Computed values

At the PBE level, MoWCSi [P31m] (remark: doubtful: it includes the strain energy of another functional's geometry) shows an energy of mixing ΔE_mix (reference states: Mo2CSi and W2CSi, both in space group P-6m2) of -4.388 meV atom⁻¹.